First-principles data

When Na2 O4 Te1 in No. 121 is calculated with r²SCAN+D3(BJ)-ATM, the lowest ω$_{opt}$(Γ) (< 0 if imaginary) is 119.9 cm⁻¹, the average ε$_{∞}$ is 2.281, the polarization-averaged long-wavelength refractive index is 1.510 and the refractive index difference n$_{e}$ − n$_{o}$ is 0.007. When Ca1 Cd1 Si1 in No. 129 is calculated with PET-OMAD-S (machine-learned potential), the incompressibility is 56 GPa. When Nb1 W3 in No. 131 is calculated with PET-MAD-S 1.6 (machine-learned potential), the shear modulus (VRH average) is 99.80 GPa, the modulus of elasticity (Hill average) is 259.0 GPa, the second-order elastic constant C$_{11}$ is 387.6 GPa, the second-order elastic constant C$_{12}$ is 118.7 GPa, the second-order elastic constant C$_{13}$ is 130.8 GPa and the second-order elastic constant C$_{33}$ is 385.9 GPa. When Ba1 Mg3 O4 in No. 65 is calculated with r²SCAN, the volume per atom is 12 Å³ per atom. When chalcopyrite ZnGeAs$_{2}$ is calculated with PBEsol+D3(BJ), the maximum zone-centre phonon frequency ω$_{max}$ of the modelled cell is 278.9 cm⁻¹. When Cd2 S3 Se3 Zn4 in No. 156 (+1% isotropic strain within the (10$\bar{1}$0) plane) is calculated with PET-OMAD-S (machine-learned potential), the strain-induced change in total energy is 1.469 meV/atom and the half-trace of the in-plane stress tensor (compression negative) is 1.049 GPa. We ran r²SCAN+rVV10 on Be1 Hg1 Mn1 Se3 in No. 44 (remark: not the ground state) and found that its highest spin moment of any atom is 4.408 μB. We ran rVV10 on F2 Li2 O6 Se1 Te1 in No. 8 and found that its CBM effective mass is 0.78 m0. When P3 Si1 Zr2 in No. 115 is calculated with MACE-MPA-0 (machine-learned potential), the volume per atom is 17 Å³ per atom. We ran PET-OMat-S+D3(BJ) (machine-learned potential) on Al3 B1 N2 P2 in No. 115 (ε$_{biax}$ = +2.4% in the (001) plane, all other strains zero) and found that its strain-induced change in total energy is 13.84 meV/atom and its half-trace of the in-plane stress tensor (compression negative) is 6.963 GPa. When Ge1 La3 Te2 in No. 164 is calculated with WC, the heat of formation is -1.4 eV atom⁻¹. When Ag2 Ge1 Hg1 S1 Se3 in No. 8 is calculated with PET-OMat-S (machine-learned potential), the volume per atom is 27 Å³ per atom. When Al2 Ga1 In1 N3 Sb1 in No. 6 is calculated with PET-MAD-S 1.6 (machine-learned potential) (remark: without LO-TO splitting), the ω$_{max}$(Γ) is 816 cm⁻¹. When Al1 N3 Sc2 in No. 71 (+3.6% axial strain in the [010] direction) is calculated with PBEsol, the theoretical lowest direct bandgap is 1.651 eV. We ran PBEsol on C1 Cs1 F1 O3 Sr1 in No. 187 (remark: doubtful) and found that its directionally averaged hole effective mass (harmonic mean) is 2.003 m0. We ran r²SCAN+rVV10 on Te2 V1 in No. 187 and found that its net magnetization is 0.3 Bohr magnetons per atom.